Simulation summary

Formula	Space group	System	Method	Remark	Result
non-polar orthorhombic (Pbcn) HfO2 with Sr on 3.12% of the cation sites, compensating vacancies on 1.56% of the O sites and uncompensated vacancies on 1.56% of the O sites	-	stress-free, one quasi-random Hf31SrO62 cell	PBEsol	not checked against measurements	shortest pseudocubic lattice parameter 4.930 angstrom; intermediate edge length of the pseudocubic cell 5.196 angstrom; longest cell edge in the pseudocubic setting 5.679 angstrom
thermal ALD of Mo5Si3 on Si-terminated Mo5Si3(110) from MoBr4, then Si3H8	-	doses: 10 Pa for 2 s then 100 Pa for 10 s, with 5 s purges	a mean-field microkinetic model on r2SCAN+rVV10//rev-vdW-DF2 (worse than guessing on published processes)	this model missed its lab check; growth from the precursor alone may be false; some by-products' volatility is assumed; no growth of Mo5Si3; that may be false, as this functional puts deposition too far uphill; the outcome rests on a by-product's vapour pressure, which is very unsure	net Mo GPC at 400 °C 0.0053 atoms/nm²; net Si GPC at 400 °C 0.011 atoms/nm²
Ti5Si3 (pentatitanium trisilicide)	No. 193	vacancy-mediated migration of calcium, substitutional on the Ti site, paired with V_Ti	r²SCAN	-	m_Ca at the TS 0 μ_B; relaxation volume at the saddle point 14.4 Å3; minimum Ca-Si distance at the transition state 2.69 angstrom; minimum Ca-Ti distance at the transition state 3.06 angstrom
NH2/NH-terminated β-Si3N4(0001) (6.0 NH2 nm⁻², 6.0 NH nm⁻²)	-	band of the Si-N stretch of NH bonded to Hf and Si (mixed with the rock of NH2 bonded to Si; one mode per cell) at the reacting site after the step N-H* + HfCp(NMe2)3 → N-Hf(C5H5)(NMe2)2* + HNMe2, 1.5 nm² supercell	PBEsol	such values missed their lab check in r2SCAN+rVV10; the product may have lower forms	harmonic frequency 877 1/cm
pristine C54 TiSi2(001)	-	C atom (in C6MoO5; bonded to O and Mo; C-O 1.18 Å, C-Mo 2.02 Å) of reacted Mo(CO)6 (split into C6MoO5 (on Si and Ti) and O (on Si and Ti)), adsorbed at an areal density of 0.64/nm²	r2SCAN+rVV10	the thin slab distorts; the surface is metastable, as it has a lower form; other products may be lower	height relative to the topmost heavy atom of the surface before adsorption 2.6 angstrom
1.3×10²¹ cm⁻³ Pb-doped SiC (polytype 4H, P63mc, C-site dopant fraction 2.78%)	-	neutral dopant in a periodic supercell, hexagonal site with 4 Si neighbors, undoped r2SCAN lattice parameters, 3m site symmetry, without SOC	HSE06 on r2SCAN geometries	not checked against measurements; another form is close in energy, and other methods may prefer it	change in energy with doping of the lowest level arising from valence band edge splitting -0.219 eV; spectral weight w of the lowest-lying state split from the VB edge 79 %; shift of the second-lowest VBM sublevel (doped − undoped) 1.629 eV; spectral weight carried by the second-lowest component of the split valence band maximum 15 %
amorphous In-Ga-Zn oxide (In:Ga:Zn = 2:1:3)	-	In atom (bonded to 6 O; 3.88 Å from the defect) at an O vacancy holding two H (charge +2; as one H on metal and a hydroxyl; the missing O was bonded to 2 In and 2 Zn; nearest metals In at 2.1 Å, In at 2.2 Å, Zn at 2.6 Å, Zn at 3.1 Å and Zn at 3.2 Å)	HSE06 on r2SCAN geometries	such values missed their lab check, which had only other elements; a learned potential made the glass	nuclear quadrupole interaction constant C_Q(¹¹⁵In) 176 MHz
α-cristobalite SiO2(101) with 4.9 single silanols per nm²	-	etch step (*O)3SiF + HF(g) → (*O)2SiF2 + *OH (HF breaking the Si-O back bond; biaxially strained by +4%), 1.76 nm² cell	r2SCAN+rVV10	-	ZPE correction to the activation energy from the adsorbed state -0.08 eV; zero-point correction to the barrier measured from the separated reactants 0.01 eV; ZPE correction to the reactant adsorption energy 0.08 eV; change in zero-point energy from the separated reactants to the product 0.10 eV
amorphous Al2O3 on amorphous InGaZn4O7	-	Al atom (bonded to 4 O at 1.68 to 1.77 Å; 3.4 Å from the defect's centre; 1.5 Å into the amorphous Al2O3 from the interface) at In on Al's site (charge 0; 0.9 Å into the amorphous Al2O3 from the interface) in a stack	HSE06	one small model of the interface	IAO-derived net atomic charge q(Al) in the ground state 1.29 e
amorphous In-Ga oxide (In:Ga = 1:1)	-	O atom (neighbours Ga at 1.99 Å (which has 5 O), In at 2.15 Å (5 O), In at 2.18 Å (6 O), In at 2.45 Å (5 O); 2.8 Å from the defect) at an O vacancy (charge +2; the missing O was bonded to 3 In; nearest metals In at 2.7 Å, In at 2.7 Å, Ga at 2.8 Å, In at 2.9 Å and In at 3.2 Å), 1 eV broadening, energy scale calibrated to ZnO's measured peak	r2SCAN with half a core hole	such values missed their lab check; a learned potential made the glass	E_onset (O K-edge, σ = 0.25 Mb) 531.42 eV; center of mass of the O K-edge XAS spectrum between 528 and 548 eV 538.60 eV; energy position of peak 1 of 3 in the O K-edge X-ray absorption near-edge structure 534.5 eV; E_peak (O K-edge XAS, 2nd of 3 peaks) 538.4 eV; O K-edge XANES peak position (peak 3 of 3) 541.1 eV
amorphous InZnO_x (In/Zn = 1/5)	-	O atom (neighbours Zn at 1.94 Å (which has 4 O), Zn at 1.95 Å (4 O), In at 2.11 Å (5 O); 3.9 Å from the defect) at an O vacancy (charge 0; the missing O was bonded to 1 In and 3 Zn; nearest metals Zn at 1.6 Å, Zn at 2.1 Å, Zn at 2.3 Å, In at 2.6 Å and Zn at 3.3 Å), 1 eV broadening, energies calibrated against the measured ZnO peak	r2SCAN with a full core hole	such values missed their lab check; a learned potential made the glass	E_onset (O K-edge, σ = 0.25 Mb) 531.11 eV; center of mass of the O K-edge XAS spectrum between 528 and 548 eV 538.46 eV; energy position of peak 1 of 3 in the O K-edge X-ray absorption near-edge structure 534.5 eV; E_peak (O K-edge XAS, 2nd of 3 peaks) 537.7 eV; O K-edge XANES peak position (peak 3 of 3) 543.4 eV
amorphous indium gallium zinc oxide with an atomic ratio of In:Ga:Zn = 2:1:1	-	O atom (bonded to 1 In, 1 Ga and 1 Zn; 2.97 Å from the defect) at an O vacancy with one H 2.6 Å away (charge -1; as H on metal; the missing O was bonded to 2 In and 2 Zn; the metals nearest to the vacant site are Zn at 1.6 Å, In at 1.9 Å, In at 2.1 Å, Zn at 2.5 Å and Zn at 3.5 Å)	r²SCAN	such values missed their lab check; a learned potential made the glass; metals trap two of the electrons, and in HSE06 such forms are almost never as stable as charge +1	oxygen-17 quadrupolar coupling C_Q 5.40 MHz; η (EFG) 0.34
non-crystalline GeS2	-	reaction Ge-S + NH3 → Ge-NH2 + H-S of one molecule with one Ge-S bond, for one 2.14 Å Ge–S bond chosen for its low-energy transition state, attacked Ge coordinated by 3 S, leaving S by 2 Ge, Ge–S–Ge angle 100°	rev-vdW-DF2 on r2SCAN+rVV10 geometries	not checked against measurements; a learned potential made the glass	E(pre-reaction complex) − E(empty glass) − E(free molecule) -1.73 eV
Sc substituting for one Ru atom at a depth of 4.2 Å in Ru/Si-terminated RuSi(110) (CsCl structure)	-	-	rev-vdW-DF2	-	perpendicular height of scandium measured from the outermost atoms of the clean surface -4.15 angstrom; off-site displacement of Sc 0.09 angstrom; Sc–Si nearest-neighbour distance 2.64 angstrom; Sc–Ru nearest-neighbour distance 2.80 angstrom; atoms-in-molecules (AIM) charge of scandium 1.28 e; maximal displacement magnitude among host atoms 0.18 angstrom
AlN (aluminium nitride)	-	antimony replacing aluminum, in the q = +2 charge state	PBEsol (partly with r2SCAN force constants) + T-matrix	not checked against measurements; the defect's scattering is probably a little low; a charged defect's resonance can depend on the cell's size	lowest phonon resonance frequency (sharp or broad resonance) in the scattering phase shifts 4.1 THz
decomposition of surface-bound N2H4 to surface-bound NH2NH and H on Ru(0001) with 5.9 coadsorbed CH3 per nm²	-	1.02 nm² surface supercell	harmonic transition-state theory on optB88-vdW//rev-vdW-DF2	the same calculation in rev-vdW-DF2 missed its lab check on clean surfaces' barriers; any barrier to entering the layer is left out	log10 of the reactive uptake coefficient at 300 °C, excluding site blocking by the layer 0.0